DFT-PBEsol gives a neutral Ga-site vacancy (V_Ga) (site 2 of 2) in GaAl2N3 (space group Cm, No. 8) (36-atom supercell, referenced to the pure elements) (remark: doubtful: it includes the strain energy of another functional's geometry) a formation energy of 7.68 eV.
AM05 predicts that a neutral K vacancy in KNi2Se2 (space group I4/mmm) (25-atom cell, from the pure elements) (remark: doubtful: it includes the strain energy of another functional's geometry) has a formation energy of 1.54 eV.
MACE-MPA-0 (machine-learned potential) gives a neutral O-site vacancy (V_O) (next to 2 Ta) in Ba2LaCu2TaO8 (space group P4/mmm, No. 123) (28-atom supercell, referenced to the pure elements) a formation energy of 4.17 eV.
MACE-MPA-0 (machine-learned potential) gives a neutral Se-site vacancy (V_Se) (site 4 of 4) in W3MoSe8 (space group P-6m2, No. 187) (36-atom supercell, referenced to the pure elements) (remark: doubtful: it includes the strain energy of another functional's geometry) a formation energy of 2.42 eV.